First-principles data

CdSnSCl2 [Cmcm], sheet, 2 layers; r2SCAN+rVV10; ionization potential (IP) 6.07 eV
ordered In0.5Ga0.5Sn [#123], Zn_In defect, 1/8 substitution; DFT-LDA (remark: doubtful: the cells may differ in a second way, such as a distortion that only some of them made, so their differences needn't come from the stated change); N(E) within ~0.4 eV of EF 0.470 states/eV per atom
MgBi2O6 [P42/mnm], P substituting for Bi, 1 in 8; DFT (PBEsol); substitution energy E_sub -2.54 eV
titanium gallium carbide (Ti6GaC) [#148]; PET-OMat-S (machine-learned potential); lowest optical-branch frequency at the BZ center (negative for an imaginary mode) 84.43 1/cm